* rhombohedral ordered ScAs0.5Sb0.5 in R-3m, no. 166: OFR2 (remark: doubtful: it includes the strain energy of another functional's geometry) enthalpy of formation -1.3 eV/atom
* In2Al3P5 in C2: PBEsol+D3(BJ) (remark: doubtful: it includes the strain energy of another functional's geometry) enthalpy of formation -0.4 eV/atom
* monoclinic ordered Ta0.5Nb0.5P in C2, no. 5: PBEsol enthalpy of formation -1.1 eV/atom
* orthorhombic Co6HfZrTiSi6 in Fmm2, no. 42: r2SCAN enthalpy of formation -0.7 eV/atom
* orthorhombic Zr5C4N in Immm, no. 71: PET-OMat-S (machine-learned potential) enthalpy of formation -1.1 eV/atom
* cubic MgGa12 in Im-3, no. 204: PBEsol enthalpy of formation 0.0 eV/atom
* cubic Cu3S2Cl2 in I2_13, no. 199: r2SCAN enthalpy of formation -0.3 eV/atom
* Sr3AlGaAs4 in C2: PBEsol enthalpy of formation -0.9 eV/atom
* YZr5Zn6 in Immm: PBEsol enthalpy of formation -0.3 eV/atom
* tetragonal TiCo2Pt in P4/mmm, no. 123: HSE06 (remark: doubtful: a missing or small moment may come from starting with too little spin, or none) enthalpy of formation -0.2 eV/atom
* orthorhombic AsO2 in Pnma, no. 62: SevenNet-0+D3(BJ) (machine-learned potential) enthalpy of formation -1.2 eV/atom; vs observed: As2O4 (phase not stated): formation enthalpy = -734.8 kJ/mol (298 K)
* tetragonal MnFe4Pt2Ni3 in P4mm, no. 99: r2SCAN+rVV10 (remark: doubtful: it includes the strain energy of another functional's geometry) enthalpy of formation -0.2 eV/atom
* tetragonal Y5PdTe4 in I4/m, no. 87: r2SCAN enthalpy of formation -1.4 eV/atom
* tetragonal HfZrPt2GaBi in I-4, no. 82: PBEsol enthalpy of formation -0.8 eV/atom
* BaCoSi2 in Pmmn: SevenNet-0 (machine-learned potential) enthalpy of formation -0.5 eV/atom
* Cr3OsS4 in P-1: HSE06 enthalpy of formation 0.0 eV/atom
* hexagonal BaCu2Si in P6_3/mmc, no. 194: PBEsol enthalpy of formation -0.3 eV/atom
* tetragonal IrRh2Ni5 in I4/mmm, no. 139: r2SCAN enthalpy of formation 0.0 eV/atom
* tetragonal In5Ga2N7 in I-4m2, no. 119: LDA (remark: doubtful: it includes the strain energy of another functional's geometry) enthalpy of formation -0.5 eV/atom
* orthorhombic Fr2Pd3Te4 in Fmmm, no. 69: PBEsol enthalpy of formation -0.6 eV/atom
* ScAl3Se4Te2 in C2: MACE-MPA-0 (machine-learned potential) enthalpy of formation -0.8 eV/atom
* monoclinic PdNb2Se6 in C2/m, no. 12: PET-OMat-S (machine-learned potential) (remark: doubtful: it includes the strain energy of another functional's geometry) enthalpy of formation -0.7 eV/atom
* Zr2Pt2GaBi in I-42d: PBEsol enthalpy of formation -0.9 eV/atom
* Mg3ZrCu4 in R-3m: HSE06 (remark: doubtful: it includes the strain energy of another functional's geometry) enthalpy of formation -0.1 eV/atom
* tetragonal Ni5SiSe2 in I4/mmm, no. 139: r2SCAN (remark: doubtful: it includes the strain energy of another functional's geometry) enthalpy of formation -0.4 eV/atom
* tetragonal Hf4Mn2Ir4NiPtAl4 in I-42m, no. 121: HSE06 enthalpy of formation -0.8 eV/atom
* tetragonal CoPt in I4_1/amd, no. 141: SevenNet-l3i5 (machine-learned potential) enthalpy of formation -0.1 eV/atom; vs observed: CoPt (P4/mmm): formation enthalpy = -26.8 kJ/mol (ordered)
* tetragonal FeRh2Co in I-4m2, no. 119: HSE06 (remark: doubtful: it includes the strain energy of another functional's geometry) enthalpy of formation -0.2 eV/atom
* MgBe2N2 in P-3m1: WC (remark: doubtful: it includes the strain energy of another functional's geometry) enthalpy of formation -1.1 eV/atom
* Li2PbGeSe4 in I-42m: r2SCAN enthalpy of formation -0.9 eV/atom
* trigonal ZrSn2Se6 in P-31m, no. 162: SOGGA (remark: doubtful: it includes the strain energy of another functional's geometry) enthalpy of formation -0.6 eV/atom
* monoclinic Fe5Ni7 in C2/m, no. 12: PBEsol enthalpy of formation 0.0 eV/atom